DFT results

- HfAl2 in No. 139, on the lattice of TiAl2: DFT (PBEsol) density of states within about 0.2 eV of the Fermi level 0.374 states/eV per atom, mean Fermi velocity 6.074 10⁵ m/s, Drude plasma energy (mean over directions) 5.680 eV, Drude plasma energy (in the basal plane) 5.761 eV, Drude plasma energy (along c) 5.514 eV, resistivity times mean free path, ρλ (mean over directions) 11.71 10⁻¹⁶ Ω m²